The removal of one surface atom as SiI2(g) on Si(110), H-capped at every top Si atom, with I in place of 7.2 H per nm² (1.25 nm² cell) was studied in r2SCAN+rVV10 (remark: not checked against measurements; a rebuilt layer, which a real surface needn't reach; an upper bound), where its removal energy (at the easiest site found, with any ligands taken from the surface) equals 4.23 eV.
Within RPBE//r2SCAN+rVV10, the removal of one surface atom as SiCl(g) on H-terminated 4H-SiC(000-1) (one H per top C atom) after adsorption of 2.0 HCl per nm² (0.98 nm² cell) (remark: not checked against measurements; a rebuilt layer, which a real surface needn't reach; an upper bound; on the hexagonally stacked one of this polytype's two terraces) is found to have a removal energy (at the easiest site found, with any ligands taken from the surface) of 7.84 eV.
Within HSE06//r2SCAN+rVV10, the removal of one surface atom as GeF2(g) on Ge(100)-(2×1):H,OH (one OH and one H per dimer, every OH on the same side of the row) after substituting F for 1.6 OH per nm² (1.28 nm² cell) (remark: not checked against measurements; an upper bound) is found to have a removal energy (at the easiest site found, with any ligands taken from the surface) of 3.22 eV.